Calculated properties

- rock salt AlN with Mg on 12.5% of the cation sites and Si on 12.5% of the cation sites, stress-free, one quasi-random Al36Mg6Si6N48 cell: r2SCAN meta-GGA (remark: the same calculation in r2SCAN+rVV10 missed its lab check) energy relative to the wurtzite phase 345.4 meV per formula unit
- cubic zinc-blende Al0.75Sc0.25N with Ge substituted on 6.25% of the cation sites and 2.08% of the cation sites left vacant for charge compensation, unstressed, disorder represented by a single Al32Sc12Ge3N48 quasirandom cell: DFT (PBEsol) (remark: not checked against measurements) energy relative to the wurtzite phase 93.8 meV per formula unit
- planar-constrained hexagonal h-AlN with 33.3% of the cations replaced by Zn and 16.7% by Ta, unstressed, disorder represented by a single Al24Zn16Ta8N48 quasirandom cell: HSE06 on r2SCAN+rVV10 geometries (remark: not checked against measurements) energy relative to the wurtzite phase 121.2 meV per formula unit
- Li/In co-doped zinc-blende ZnO (8.33% Li and 8.33% In, as fractions of cation sites), unstressed, disorder represented by a single Zn40Li4In4O48 quasirandom cell: HSE06 on r2SCAN+rVV10 geometries (remark: not checked against measurements) energy relative to the wurtzite phase 14.1 meV per formula unit
- rock salt Ga0.75Sc0.25N with B on 2.08% of the cation sites, stress-free, one quasi-random Ga35Sc12BN48 cell: r2SCAN meta-GGA (remark: the same calculation in r2SCAN+rVV10 missed its lab check) energy relative to the wurtzite phase 516.1 meV per formula unit
- h-BN-like GaN with 18.8% Hf and 6.25% compensating vacancies on the cation sublattice, constrained to be planar, unstressed, disorder represented by a single Ga36Hf9N48 quasirandom cell: HSE06 on r2SCAN+rVV10 geometries (remark: not checked against measurements) energy relative to the wurtzite phase 234.6 meV per formula unit
- B1-phase GaN with Sc occupying 45.8% of cation sites, unstressed, disorder represented by a single Ga26Sc22N48 quasirandom cell: r2SCAN meta-GGA (remark: the same calculation in r2SCAN+rVV10 missed its lab check) energy relative to the wurtzite phase 238.5 meV per formula unit
- AlN:In (layered hexagonal, planarity enforced, 16.7% of all cation sites, alternate (0001) planes doped), Al40In8N48 supercell, zero stress: HSE06 on r2SCAN+rVV10 geometries (remark: not checked against measurements) energy relative to the wurtzite phase 333.2 meV per formula unit
- zinc blende Ga0.75Sc0.25N doped with 16.7% Lu on the cation sites, unstressed, disorder represented by a single Ga28Sc12Lu8N48 quasirandom cell: DFT (PBEsol) (remark: not checked against measurements) energy relative to the wurtzite phase 67.1 meV per formula unit
- Ga-doped rocksalt Zn0.67Mg0.33O with Ga on 12.5% of cation sites and charge-compensating cation vacancies on 6.25%, unstressed, disorder represented by a single Zn23Mg16Ga6O48 quasirandom cell: HSE06 on r2SCAN+rVV10 geometries (remark: the same calculation in r2SCAN+rVV10 missed its lab check) energy relative to the wurtzite phase 43.1 meV per formula unit
- Hf-doped rocksalt Al0.75Sc0.25N with Hf on 6.25% of cation sites and charge-compensating cation vacancies on 2.08%, unstressed, disorder represented by a single Al32Sc12Hf3N48 quasirandom cell: DFT (PBEsol) (remark: the same calculation in r2SCAN+rVV10 missed its lab check) energy relative to the wurtzite phase 34.8 meV per formula unit
- Mg-substituted ZnO in the layered hexagonal phase, kept flat, with Mg at 4.17% cation-site occupancy, unstressed, disorder represented by a single Zn46Mg2O48 quasirandom cell: r2SCAN meta-GGA (remark: not checked against measurements) energy relative to the wurtzite phase 111.2 meV per formula unit
- zinc blende GaN with Ca on 25% of the cation sites and Hf on 25% of the cation sites, stress-free, one quasi-random Ga24Ca12Hf12N48 cell: HSE06 on r2SCAN+rVV10 geometries (remark: not checked against measurements) energy relative to the wurtzite phase 108.4 meV per formula unit
- zinc blende Al0.67Sc0.33N with Mg on 2.08% of the cation sites and Ti on 2.08% of the cation sites, stress-free, one quasi-random Al30Sc16TiMgN48 cell: HSE06 on r2SCAN+rVV10 geometries (remark: not checked against measurements) energy relative to the wurtzite phase 115.4 meV per formula unit
- layered hexagonal (held flat) AlN with Ca on 16.7% of the cation sites and Si on 16.7% of the cation sites, stress-free, one quasi-random Al32Ca8Si8N48 cell: r2SCAN+rVV10 (remark: not checked against measurements) energy relative to the wurtzite phase 318.7 meV per formula unit
- B1-phase AlN with Y occupying 8.33% of cation sites, unstressed, disorder represented by a single Al44Y4N48 quasirandom cell: r2SCAN meta-GGA (remark: the same calculation in r2SCAN+rVV10 missed its lab check) energy relative to the wurtzite phase 384.5 meV per formula unit
- AlN:In (layered hexagonal, planarity enforced, 8.33% of all cation sites, alternate (0001) planes doped), Al44In4N48 supercell, zero stress: DFT (PBEsol) (remark: not checked against measurements) energy relative to the wurtzite phase 247.1 meV per formula unit
- B-substituted Al0.67Sc0.33N in the layered hexagonal phase, kept flat, with B at 8.33% cation-site occupancy, unstressed, disorder represented by a single Al28Sc16B4N48 quasirandom cell: DFT (PBEsol) (remark: not checked against measurements) energy relative to the wurtzite phase 107.2 meV per formula unit
- AlN in the NaCl (B1) structure containing 4.17% zinc and 2.08% vanadium on the metal sites, unstressed, disorder represented by a single Al45Zn2VN48 quasirandom cell: r2SCAN meta-GGA (remark: the same calculation in r2SCAN+rVV10 missed its lab check) energy relative to the wurtzite phase 356.5 meV per formula unit
- Mg/V co-doped zinc-blende AlN (33.3% Mg and 16.7% V, as fractions of cation sites), unstressed, disorder represented by a single Al24Mg16V8N48 quasirandom cell: r2SCAN meta-GGA (remark: not checked against measurements) energy relative to the wurtzite phase 45.3 meV per formula unit
- zinc blende AlN doped with 8.33% Dy on the cation sites, unstressed, disorder represented by a single Al44Dy4N48 quasirandom cell: r2SCAN meta-GGA (remark: not checked against measurements) energy relative to the wurtzite phase 58.3 meV per formula unit
- layered hexagonal (held flat) GaN with Ca on 25% of the cation sites and Ta on 12.5% of the cation sites, stress-free, one quasi-random Ga30Ca12Ta6N48 cell: DFT (PBEsol) (remark: not checked against measurements) energy relative to the wurtzite phase 193.3 meV per formula unit
- zinc blende Al0.83Sc0.17N doped with 8.33% Gd on the cation sites, unstressed, disorder represented by a single Al36Sc8Gd4N48 quasirandom cell: r2SCAN+rVV10 (remark: not checked against measurements) energy relative to the wurtzite phase 83.9 meV per formula unit
- Gd-substituted AlN in the layered hexagonal phase, kept flat, with Gd at 8.33% cation-site occupancy, unstressed, disorder represented by a single Al44Gd4N48 quasirandom cell: r2SCAN meta-GGA (remark: not checked against measurements) energy relative to the wurtzite phase 243.8 meV per formula unit